Calculated properties

| formula | symmetry | functional | result |
|---|---|---|---|
| Cs1 K1 Li1 Te4 V1 | I-4 | PET-MAD-S 1.6+D3(BJ) (machine-learned potential) | elastic constant C44 4.53 GPa; Poisson's ratio (Hill average) 0.322; longitudinal speed of sound in a polycrystal 2.441 km/s; transverse speed of sound in a polycrystal 1.250 km/s; elastic Debye temperature 124.6 K |
| Ag1 Sn3 | P4/mmm | PET-OMat-S (machine-learned potential) | elastic constant C44 8.78 GPa; Poisson's ratio (Hill average) 0.397; longitudinal speed of sound in a polycrystal 3.019 km/s; transverse speed of sound in a polycrystal 1.248 km/s; elastic Debye temperature 143.6 K |
| Br1 Cs2 F4 O1 Ta1 | I4mm | WC | elastic constant C44 -4.86 GPa |
| Al1 In2 La1 O6 | R-3 | SevenNet-0 (machine-learned potential) | elastic constant C44 40.45 GPa; Poisson's ratio (Hill average) 0.308; longitudinal speed of sound in a polycrystal 5.837 km/s; transverse speed of sound in a polycrystal 3.074 km/s; elastic Debye temperature 422.2 K |
| Ga6ScAlO12 | R-3 | MACE-MPA-0 (machine-learned potential) | elastic constant C44 88.40 GPa; highest zone-centre vibration of the computed cell 687.0 cm⁻¹; Poisson's ratio (Hill average) 0.333; longitudinal speed of sound in a polycrystal 7.044 km/s; transverse speed of sound in a polycrystal 3.523 km/s; elastic Debye temperature 539.6 K |
| Ag1 Ga1 Ni2 | P4/mmm | PET-OMat-S (machine-learned potential) | elastic constant C44 86.94 GPa; Poisson's ratio (Hill average) 0.315; longitudinal speed of sound in a polycrystal 4.920 km/s; transverse speed of sound in a polycrystal 2.556 km/s; elastic Debye temperature 360.1 K |
| C1 N5 Ta5 V1 | P3m1 | SevenNet-0 (machine-learned potential) | elastic constant C44 72.76 GPa; Poisson's ratio (Hill average) 0.335; longitudinal speed of sound in a polycrystal 5.924 km/s; transverse speed of sound in a polycrystal 2.953 km/s; elastic Debye temperature 445.9 K |
| Mg2Al2S2Se3 | P-3m1 | PET-MAD-S 1.6+D3(BJ) (machine-learned potential) | elastic constant C44 14.67 GPa; Poisson's ratio (Hill average) 0.265 |